Simulation summary

Within r²SCAN+D3(BJ), ordered SnS1.25Se0.75 (space group Pm, monoclinic) (Pm-ordered, unlike-pair fraction 54%) is found to have a theoretical density of 4.976 g cm⁻³, a ⟨d_NN⟩ of 2.607 Å, a cell length a of 6.437 Å, a b lattice parameter of 3.724 Å, a cell length c of 12.14 Å and a conventional unit cell angle β of 90.34 deg.
Within r²SCAN, WNbGe2Si2 (space group Amm2, orthorhombic) is found to have a theoretical density of 8.947 g cm⁻³, a ⟨d_NN⟩ of 2.672 Å, a cell length a of 4.665 Å, a b lattice parameter of 4.665 Å, a cell length c of 8.157 Å and an average distance from the Nb site to its 10 nearest neighbors of 2.699 Å.
BiSb3Se6 (space group Cm, monoclinic) was studied in PBE+D3(BJ), where its theoretical density equals 6.504 g cm⁻³, its ⟨d_NN⟩ equals 2.830 Å, its cell length a equals 18.93 Å, its b lattice parameter equals 4.052 Å, its cell length c equals 7.030 Å and its conventional unit cell angle β equals 97.08 deg.
Within GGA-PBEsol, TlInZr2O6 (space group Amm2) is found to have a theoretical density of 4.984 g cm⁻³, a ⟨d_NN⟩ of 2.041 Å, a cell length a of 7.212 Å, a b lattice parameter of 6.102 Å, a cell length c of 9.050 Å and an average distance from the In site to its 5 nearest neighbors of 2.115 Å.
Within GGA-PBE, Be3AlPBi2 (space group P-6m2) is found to have a theoretical density of 5.933 g cm⁻³, a ⟨d_NN⟩ of 2.391 Å, a cell length a of 3.818 Å, a cell length c of 11.15 Å and an average distance from the Al site to its 12 nearest neighbors of 3.443 Å.
Zr3SnO8 (space group Pm-3m) was studied in GGA-PBEsol, where its theoretical density equals 6.654 g cm⁻³, its ⟨d_NN⟩ equals 2.191 Å, its cell length a equals 5.064 Å and its average distance from the Sn site to its 8 nearest neighbors equals 2.191 Å.
Within GGA-PBE, PtPdGeSi (space group Pm, monoclinic) is found to have a theoretical density of 10.43 g cm⁻³, a ⟨d_NN⟩ of 2.467 Å, a cell length a of 5.714 Å, a b lattice parameter of 3.623 Å, a cell length c of 6.187 Å and a conventional unit cell angle β of 90.18 deg.
Within rev-vdW-DF2, PdHfSe4 (space group P2/m, monoclinic) is found to have a theoretical density of 7.333 g cm⁻³, a ⟨d_NN⟩ of 2.588 Å, a cell length a of 5.879 Å, a b lattice parameter of 3.752 Å, a cell length c of 6.170 Å and a conventional unit cell angle β of 91.52 deg.
Within GGA-PBEsol, La2Ag2ZnSn (space group Pc) is found to have a theoretical density of 7.820 g cm⁻³, a ⟨d_NN⟩ of 2.805 Å, a cell length a of 5.915 Å, a b lattice parameter of 6.078 Å, a cell length c of 8.804 Å and a conventional unit cell angle β of 114.6 deg.
Co5Ti3 (space group Im-3m, cubic) was studied in GGA-PBEsol, where its theoretical density equals 7.694 g cm⁻³, its ⟨d_NN⟩ equals 2.486 Å, its cell length a equals 5.741 Å and its average distance from the Co site to its 8 nearest neighbors equals 2.486 Å.
Within GGA-PBEsol, Sc3GaN4 (space group R-3m) is found to have a theoretical density of 5.055 g cm⁻³, a ⟨d_NN⟩ of 2.195 Å, a cell length a of 3.133 Å, a cell length c of 30.21 Å and an average distance from the Ga site to its 6 nearest neighbors of 2.160 Å.
ordered Ge0.75Si0.25O2 (space group Cmmm, orthorhombic) was studied in GGA-PBE, where its theoretical density equals 5.565 g cm⁻³, its ⟨d_NN⟩ equals 1.847 Å, its cell length a equals 6.237 Å, its b lattice parameter equals 6.263 Å, its cell length c equals 5.713 Å and its average distance from the Ge site to its 6 nearest neighbors equals 1.909 Å.
Within GGA-PBE, LaLuNb2O8 (space group I-4) is found to have a theoretical density of 6.537 g cm⁻³, a ⟨d_NN⟩ of 1.961 Å, a cell length a of 5.302 Å, a cell length c of 11.34 Å and an average distance from the Lu site to its 8 nearest neighbors of 2.380 Å.
Al2ScBiO6 (space group I-42m, tetragonal) was studied in GGA-PBEsol, where its theoretical density equals 6.701 g cm⁻³, its ⟨d_NN⟩ equals 1.965 Å, its cell length a equals 5.190 Å, its cell length c equals 7.432 Å and its average distance from the Bi site to its 8 nearest neighbors equals 2.510 Å.
FeSe (ferrous selenide) (space group P63/mmc, hexagonal) (alternating spin-up and spin-down (10-10) planes) was studied in GGA-PBEsol, where its theoretical density equals 7.426 g cm⁻³ and its ⟨d_NN⟩ equals 2.475 Å. Experimentally, FeSe (hexagonal, P63/mmc) has a density of 6.7 g/cm³ (298 K).
PbTiBa2O6 (space group P4/mmm, tetragonal) was studied in GGA-PBE, where its theoretical density equals 7.024 g cm⁻³, its ⟨d_NN⟩ equals 2.207 Å, its cell length a equals 4.206 Å, its cell length c equals 8.363 Å and its average distance from the Pb site to its 6 nearest neighbors equals 2.153 Å.
CoFe2Ru (space group P4/mmm, tetragonal) was studied in GGA-PBEsol, where its theoretical density equals 9.610 g cm⁻³, its ⟨d_NN⟩ equals 2.455 Å, its cell length a equals 2.847 Å, its cell length c equals 5.792 Å and its average distance from the Co site to its 14 nearest neighbors equals 2.616 Å.
AlGa6Sb3As4 (space group R3m, rhombohedral) was studied in GGA-PBEsol, where its theoretical density equals 5.233 g cm⁻³, its ⟨d_NN⟩ equals 2.507 Å, its cell length a equals 4.147 Å, its cell length c equals 70.98 Å and its average distance from the Sb site to its 4 nearest neighbors equals 2.598 Å.
NbTiS3Se (space group P3m1, trigonal) was studied in PBE+D3(BJ), where its theoretical density equals 4.568 g cm⁻³, its ⟨d_NN⟩ equals 2.464 Å, its cell length a equals 3.336 Å, its cell length c equals 11.91 Å and its average distance from the Nb site to its 6 nearest neighbors equals 2.473 Å.
Within GGA-PBEsol, AgAlS2 (silver aluminum disulfide) (space group Pm, monoclinic) is found to have a theoretical density of 4.332 g cm⁻³, a ⟨d_NN⟩ of 2.384 Å, a cell length a of 6.580 Å, a b lattice parameter of 6.964 Å, a cell length c of 6.659 Å and a conventional unit cell angle β of 90.79 deg. Experiment gives AgAlS2 (chalcopyrite, I-42d) a density of 3.93 g/cm³ (298 K).
Within PBE+D3(BJ), Sb2BP2As (space group Cm, monoclinic) is found to have a theoretical density of 4.968 g cm⁻³, a ⟨d_NN⟩ of 2.237 Å, a cell length a of 17.57 Å, a b lattice parameter of 3.334 Å, a cell length c of 8.935 Å and a conventional unit cell angle β of 91.92 deg.
Within GGA-PBE, ordered CdS0.5Se0.5 (space group Pmc21, orthorhombic) (Pmc21-ordered, unlike-pair fraction 67%) is found to have a theoretical density of 5.009 g cm⁻³ and a ⟨d_NN⟩ of 2.597 Å.
perovskite potassium trifluorozincate (space group Pm-3m, cubic) was studied in GGA-PBEsol, where its theoretical density equals 4.030 g cm⁻³, its ⟨d_NN⟩ equals 2.194 Å, its cell length a equals 4.052 Å and its average distance from the Zn site to its 6 nearest neighbors equals 2.026 Å. Experiment gives it a density of 4.024 g/cm³ (cubic perovskite, 295 K, X-ray density) and a = 4.06 Å (perovskite, cubic perovskite cell).
cubic potassium hexachlorostannate(IV) was studied in GGA-PBEsol, where its theoretical density equals 2.788 g cm⁻³, its ⟨d_NN⟩ equals 2.675 Å, its cell length a equals 9.919 Å and its shortest Sn nearest-neighbor distance equals 2.438 Å. When it is measured, the density is 2.71 g/cm³ (cubic) and a = 9.99 Å (K2PtCl6 type (J1_1)).